Q: What does r2SCAN ΔSCF give for a Ga atom (with a share of the trapped electrons; neighbours O at 1.92, 1.93, 1.95 and 2.02 Å; nearest metal Zn at 3.07 Å; 1.85 Å from the defect) at an O vacancy (charge 0; the missing O was bonded to 3 In and 1 Ga; nearest metals Ga at 1.8 Å, In at 2.0 Å, In at 2.3 Å, In at 2.6 Å and Ga at 3.6 Å) in amorphous InGaZnO$_4$ (remark: not checked against measurements; a learned potential made the glass; it may ionize in a larger cell)?
A: The Ga 2p binding energy relative to the average for gallium in the defect-free film is -0.22 eV.

Q: What does r2SCAN ΔSCF give for the O$_{i}$-O$_{i}$ associate in beta-Ga$_2$O$_3$ (C2/m, No. 12) (charge -2, atom: Ga with 5 O at 1.86 to 1.97 Å, 1.9 Å from the defect) (remark: such values missed their lab check, which had only other elements)?
A: The Ga 2p XPS chemical shift vs. the equivalent site in the defect-free crystal is -0.98 eV, the Ga 2p core-level shift with respect to the site-averaged pristine bulk value is -0.93 eV, the initial-state Ga 2p binding-energy shift with respect to the corresponding site in the pristine crystal is -0.95 eV and the final-state relaxation contribution to the Ga 2p BE shift from the perfect-lattice value at the same site is -0.03 eV.